{"formula": "Au2PbGa2", "sg": "P63/mmc", "xc": "vdW-DF3-opt1", "average volume per atom [Å^3/atom]": 22}
{"formula": "CsKLaBiSe₄", "sg": "P2/m", "xc": "DFT-HSE06", "ΔHf [eV atom⁻¹]": -1.4}
{"formula": "ZrMoVN₃", "sg": "Imm2", "xc": "DFT-PBEsol", "mean density of states in a window of roughly ±0.2 eV centred on EF [states/eV per atom]": 0.616}
{"formula": "Sc₄PtNi₂Al", "sg": "R3̄m", "xc": "DFT-PBEsol", "average volume per atom [Å^3/atom]": 17}
{"formula": "Cs₂NaTiCl₆", "sg": "Fm3̄m", "xc": "SOGGA11", "spin polarization near the Fermi level [%]": 100, "largest atomic spin magnetic moment [Bohr magnetons]": 0.904}
{"formula": "BaW₇O₉", "sg": "P4/mmm", "xc": "DFT-r2SCAN", "ΔHf [eV atom⁻¹]": -1.6}
{"formula": "Mn₃GaVSe₈", "sg": "R3m", "case": "under biaxial strain of -1% in the (0001) plane", "xc": "DFT-PBEsol", "remark": "doubtful", "strain along the (0001) plane normal [%]": 0.488}
{"formula": "Se2S", "sg": "P21", "case": "-3.6% biaxial strain in the (001) plane, other dimensions held", "xc": "r2SCAN+D3(BJ)", "remark": "doubtful", "me* [m₀]": 0.38}
{"formula": "CO₂", "sg": "Pbcn", "xc": "r2SCAN+rVV10", "ΔHf [eV atom⁻¹]": -1.4}
{"formula": "NaH₆PO₆", "sg": "P2₁2₁2₁", "case": "under 7.5 GPa pressure", "xc": "DFT-r2SCAN", "lowest q = 0 optical phonon frequency ν_opt (minus sign if imaginary) [cm⁻¹]": 80.70, "average electronic part of the relative permittivity": 2.371, "polarization-averaged long-wavelength refractive index": 1.540, "lab value": "NaH6PO6 (orthorhombic, P212121) at ambient pressure: refractive index 1.4629 (single listed value)"}
{"formula": "Y₃ScIn₄", "sg": "Im3̄m", "xc": "DFT-PBEsol", "mean density of states in a window of roughly ±0.2 eV centred on EF [states/eV per atom]": 0.502}
{"formula": "KTe3", "sg": "C2/m", "xc": "DFT-r2SCAN", "average volume per atom [Å^3/atom]": 43}
{"formula": "CrCu₃", "sg": "Pm3̄m", "xc": "PET-OMat-S (machine-learned potential)", "remark": "not the ground state", "polycrystalline longitudinal sound velocity [km s⁻¹]": 4.460, "vt (polycrystal) [km s⁻¹]": 2.197, "Debye temperature derived from elastic moduli [K]": 314.7}
{"formula": "Na₃VTe₄", "sg": "P4̄3m", "xc": "PET-OMAD-S (machine-learned potential)", "average volume per atom [Å^3/atom]": 53}
{"formula": "YNi₄SnAl₂", "sg": "R3̄m", "xc": "DFT-r2SCAN", "K0 [GPa]": 95}
{"formula": "MnTl₁₂", "sg": "Im3̄", "xc": "DFT-r2SCAN", "mass density [g/cm³]": 11.03, "mean distance to the closest neighbouring atom [Å]": 3.276, "lattice parameter a [Å]": 9.106, "average nearest-neighbor distance at the 11-coordinate Tl site [Å]": 3.405}